Simulation summary

spinel LiTi₂O₄ by HSE06+D3 -> magnetization M 0.00 Bohr magnetons per atom
Sr6ZnAl in I4/mmm by r²SCAN -> magnetization M 0.00 Bohr magnetons per atom
inverse spinel nickel ferrite in Imma, No. 74 by AM05 -> magnetization M 0.27 Bohr magnetons per atom [experiment: NiFe2O4 (inverse spinel, Fd-3m): saturation moment per atom = 0.333 μB (approximate, low temperature)]
NaBaH in P4/nmm by r²SCAN+rVV10 -> magnetization M 0.00 Bohr magnetons per atom
Cs₂LiNpCl₆ in Fm3̄m, No. 225 by r²SCAN+rVV10 -> magnetization M 0.40 Bohr magnetons per atom
VWO₄ in Cmcm, No. 63 by r²SCAN+U -> magnetization M 0.50 Bohr magnetons per atom
Rb2AmO3 in C2/m by r²SCAN -> magnetization M 0.83 Bohr magnetons per atom